{"compound": "CdZn₄Se₄Te", "space_group": "#160", "system": "(112̄0) facet, 6.1 Å film", "method": "PBEsol", "electron affinity χ [eV]": 3.79}
{"compound": "CaRhBi2", "space_group": "P4/nmm", "system": "(101) surface, 8.2 Å film", "method": "r2SCAN+D3(BJ)+SOC", "remark": "doubtful: it includes the strain energy of another functional's geometry", "specific surface energy [J/m^2]": 0.65}
{"compound": "Mg₄AlSn", "space_group": "#123", "system": "(101) facet, 15.4 Å film", "method": "MS-B86bl", "remark": "doubtful: it includes the strain energy of another functional's geometry", "specific surface energy [J/m^2]": 0.54}
{"compound": "ScInGaN3", "space_group": "P-3m1", "system": "Pb substituting for Sc, 1 in 8", "method": "MGGAC", "computed largest eigenvalue gap in the neighborhood of the Fermi level [eV]": 0.572, "computed energy gap between occupied and unoccupied states [eV]": 0.000}
{"compound": "CoSeBr", "space_group": "#59", "method": "r2SCAN+rVV10", "density of states within about 0.4 eV of the Fermi energy [states/eV per atom]": 0.286, "spin polarization near the Fermi level [%]": 17.49, "largest atomic spin magnetic moment [Bohr magnetons]": 0.135}
{"compound": "ZrNb4CrC6", "space_group": "P2/m", "system": "neutral Zr-on-Nb antisite (site 2 of 2), 24-atom cell", "method": "HSE06", "remark": "not the ground state", "density of states within about 0.4 eV of the Fermi energy [states/eV per atom]": 0.233, "spin polarization near the Fermi level [%]": 6.42, "total spin magnetic moment of the cell [Bohr magnetons]": 4.777, "largest atomic spin magnetic moment [Bohr magnetons]": 2.493}
{"compound": "Zr₂Sn", "space_group": "#129", "system": "(100) facet, 10.2 Å film", "method": "PBEsol", "density of states within about 0.2 eV of the Fermi energy [states/eV per atom]": 1.272}
{"compound": "B3 ZnO", "system": "Hf on the Zn site (Hf_Zn), 1 in 16", "method": "DD-r2SCANH", "remark": "doubtful: the moment doesn't fit the electron count, so bands are partly filled on this k-mesh", "computed largest eigenvalue gap in the neighborhood of the Fermi level [eV]": 1.829, "computed energy gap between occupied and unoccupied states [eV]": 0.000, "total spin magnetic moment of the cell [Bohr magnetons]": 1.25, "largest atomic spin magnetic moment [Bohr magnetons]": 0.031, "experiment": "undoped ZnO (zinc blende, F-43m): band gap = 3.27 eV"}
{"compound": "Cu6SnO8", "space_group": "Fm-3m", "system": "neutral Cu interstitial, 30-atom cell", "method": "HSE06", "remark": "doubtful: the run may have ended in a false, metastable or unconverged electronic or spin state", "density of states within about 0.4 eV of the Fermi energy [states/eV per atom]": 0.334}
{"compound": "BiTeS₂O", "space_group": "#129", "method": "LAK", "density of states within about 0.4 eV of the Fermi energy [states/eV per atom]": 0.156}
{"compound": "BaGa₂O₄", "space_group": "#9", "system": "Sn on the Ga site (Sn_Ga) (site 1 of 2), 1 in 8", "method": "r2SCAN-L", "total spin magnetic moment of the cell [Bohr magnetons]": 1, "largest atomic spin magnetic moment [Bohr magnetons]": 0.274}
{"compound": "HgZn5Se3Te3", "space_group": "P3m1", "system": "neutral Se-on-Zn antisite (site 3 of 5), 36-atom cell, from the pure elements", "method": "PBEsol", "E_form [eV]": 2.31}